Computed values

When rhombohedral Lu1 N1 S1 Zr1 (R3m) is calculated with GGA-PBE, the density ρ is 8.30 g/cm^3, the formation energy ΔE_cp relative to the most competing phases is 28 meV per atom, the atomization energy per atom is 6.42 eV per atom and the total DOS at the Fermi energy is 0.03 per eV per atom.

We ran r²SCAN on orthorhombic Al2 Cu1 Y1 (Cmcm) and found that its density ρ is 4.74 g/cm^3, its atomization energy per atom is 4.29 eV per atom and its total DOS at the Fermi energy is 0.34 per eV per atom.

When cubic Hg1 Tm1 (Pm-3m) is calculated with GGA-PBE, the density ρ is 12.37 g/cm^3, the formation energy ΔE_cp relative to the most competing phases is -205 meV per atom and the total DOS at the Fermi energy is 0.72 per eV per atom.

When double perovskite strontium aluminum tantalate (Fm-3m) is calculated with r²SCAN, the density ρ is 6.74 g/cm^3, the formation energy ΔE_cp relative to the most competing phases is -55 meV per atom and the atomization energy per atom is 6.59 eV per atom.

We ran r2SCAN+rVV10 on zircon-type ScVO4 (I41/amd) and found that its density ρ is 3.81 g/cm^3, its formation energy ΔE_cp relative to the most competing phases is -81 meV per atom and its atomization energy per atom is 6.61 eV per atom. In the lab, it shows a density of 3600 kg/m³.

We ran r²SCAN on monoclinic B2 Ba1 S4 (Cc) and found that its density ρ is 3.15 g/cm^3, its formation energy ΔE_cp relative to the most competing phases is -36 meV per atom and its atomization energy per atom is 4.90 eV per atom.

When rhombohedral trilithium hexafluoroferrate (R-3) is calculated with r²SCAN, the density ρ is 3.06 g/cm^3 and the atomization energy per atom is 4.41 eV per atom.

When rhombohedral Li2 Na1 P3 Zn3 (R3m) is calculated with r²SCAN, the density ρ is 3.45 g/cm^3, the formation energy ΔE_cp relative to the most competing phases is 78 meV per atom and the atomization energy per atom is 2.63 eV per atom.

We ran GGA-PBE on cubic Be1 F6 Zr1 (Fm-3m) and found that its density ρ is 3.26 g/cm^3, its formation energy ΔE_cp relative to the most competing phases is 98 meV per atom and its atomization energy per atom is 5.54 eV per atom.

We ran r²SCAN on orthorhombic C1 Si2 Th1 Ti2 (Pmmn) and found that its density ρ is 6.26 g/cm^3, its formation energy ΔE_cp relative to the most competing phases is 474 meV per atom, its atomization energy per atom is 5.76 eV per atom and its total DOS at the Fermi energy is 0.67 per eV per atom.

When orthorhombic stannous chlorofluoride (Pnma) is calculated with r2SCAN+rVV10, the density ρ is 4.16 g/cm^3, the formation energy ΔE_cp relative to the most competing phases is 28 meV per atom and the atomization energy per atom is 3.72 eV per atom.

We ran r²SCAN on tetragonal Ge9 Sn1 (I-4) and found that its density ρ is 5.36 g/cm^3, its formation energy ΔE_cp relative to the most competing phases is 17 meV per atom and its atomization energy per atom is 3.80 eV per atom.

When triclinic Co1 F7 Ga1 (P-1) is calculated with r2SCAN+U, the density ρ is 4.06 g/cm^3.

We ran r2SCAN+rVV10 on rhombohedral cadmium diiodide (R3m) and found that its density ρ is 5.65 g/cm^3, its formation energy ΔE_cp relative to the most competing phases is -80 meV per atom and its atomization energy per atom is 2.12 eV per atom. As measured, CdI2 (phase not stated) has a cohesive energy of 1.82 eV per atom (heats of formation). As measured, CdI2 (α, hexagonal) has a density of 5.67 g/cm³ (303 K).

When KV2HO2 (P-3m1) is calculated with r²SCAN, the density ρ is 4.87 g/cm^3, the formation energy ΔE_cp relative to the most competing phases is 103 meV per atom, the atomization energy per atom is 4.57 eV per atom and the total DOS at the Fermi energy is 0.21 per eV per atom.

When MoRe2Se4 (P-1) is calculated with r²SCAN, the density ρ is 8.59 g/cm^3 and the atomization energy per atom is 4.98 eV per atom.

When Pb2O3 (R-3c) is calculated with r²SCAN, the density ρ is 8.55 g/cm^3, the formation energy ΔE_cp relative to the most competing phases is 30 meV per atom and the atomization energy per atom is 3.91 eV per atom. In experiments on Pb2O3 (P21/c), the density is 10.05 g/cm³ (298 K).

When monoclinic Hg3 S4 Tl2 (C2/c) is calculated with r2SCAN+rVV10, the density ρ is 8.07 g/cm^3, the formation energy ΔE_cp relative to the most competing phases is 24 meV per atom and the atomization energy per atom is 2.42 eV per atom.

We ran r²SCAN on triclinic Ag6 Al2 Ge2 O9 (P1) and found that its density ρ is 5.90 g/cm^3, its formation energy ΔE_cp relative to the most competing phases is 69 meV per atom and its atomization energy per atom is 4.49 eV per atom.

We ran r²SCAN on LaIn(BO3)2 (R-3c) and found that its density ρ is 5.08 g/cm^3 and its atomization energy per atom is 6.37 eV per atom.

We ran r2SCAN+U on monoclinic Co1 Cr1 H1 O6 Te1 (Pc) and found that its density ρ is 5.64 g/cm^3 and its formation energy ΔE_cp relative to the most competing phases is 32 meV per atom.

We ran r²SCAN on orthorhombic Ge1 Ir1 Ta1 (Pnma) and found that its density ρ is 15.98 g/cm^3, its formation energy ΔE_cp relative to the most competing phases is -21 meV per atom, its atomization energy per atom is 6.82 eV per atom and its total DOS at the Fermi energy is 0.18 per eV per atom.

We ran GGA-PBE on monoclinic B4 La4 Rh7 (Cm) and found that its density ρ is 8.27 g/cm^3, its formation energy ΔE_cp relative to the most competing phases is 141 meV per atom, its atomization energy per atom is 6.02 eV per atom and its total DOS at the Fermi energy is 0.46 per eV per atom.

When rhombohedral C2 Nb1 V1 (R-3m) (spin polarization neglected) is calculated with r²SCAN, the density ρ is 6.89 g/cm^3, the atomization energy per atom is 7.12 eV per atom and the total DOS at the Fermi energy is 0.404 per eV per atom.

When tetragonal As1 Ti1 Zr1 (I4/mmm) is calculated with r²SCAN, the density ρ is 6.69 g/cm^3, the formation energy ΔE_cp relative to the most competing phases is -85 meV per atom, the atomization energy per atom is 5.51 eV per atom and the total DOS at the Fermi energy is 0.46 per eV per atom.

When PbCdF6 (R-3) is calculated with r²SCAN, the density ρ is 5.77 g/cm^3, the formation energy ΔE_cp relative to the most competing phases is -21 meV per atom and the atomization energy per atom is 3.39 eV per atom.

We ran r2SCAN+D4 on TiNb2Br6 (P1) and found that its density ρ is 5.05 g/cm^3 and its formation energy ΔE_cp relative to the most competing phases is 32 meV per atom.

We ran r²SCAN on tetragonal Ag1 C2 Rb1 (P4/mmm) and found that its density ρ is 3.38 g/cm^3, its formation energy ΔE_cp relative to the most competing phases is 359 meV per atom and its atomization energy per atom is 4.39 eV per atom.

When Li2AgSn (F-43m) is calculated with r²SCAN, the density ρ is 5.70 g/cm^3, the atomization energy per atom is 2.69 eV per atom and the total DOS at the Fermi energy is 0.26 per eV per atom.

We ran r²SCAN on MgAlO(PO4) (C2/c) and found that its density ρ is 3.32 g/cm^3, its formation energy ΔE_cp relative to the most competing phases is 35 meV per atom and its atomization energy per atom is 5.78 eV per atom. Experiment gives MgAlO(PO4) (α, monoclinic) a density of 2.708 g/cm³ (298 K, calculated from X-ray cell).

We ran r²SCAN on rhombohedral N2 U1 Zr1 (R-3m) and found that its density ρ is 11.11 g/cm^3, its formation energy ΔE_cp relative to the most competing phases is -30 meV per atom, its atomization energy per atom is 6.97 eV per atom and its total DOS at the Fermi energy is 0.37 per eV per atom.

When monoclinic Cr3 Cs2 F10 Li1 (C2/m) is calculated with r2SCAN+U, the density ρ is 4.11 g/cm^3 and the formation energy ΔE_cp relative to the most competing phases is 43 meV per atom.